DFT results

CGeTa$_2$ in P6$_3$/mmc, no. 194 by r2SCAN meta-GGA -> V/N 14 Å³ per atom
Sn2Se3S in R-3m by r2SCAN+SOC -> energy separation of the spin-split valence bands 0.00 meV, coefficient α of the SOC-induced valence-band spin splitting 0.00 eV Å, conduction-electron spin splitting 0.00 meV, conduction-band spin-splitting coefficient α 0.00 eV Å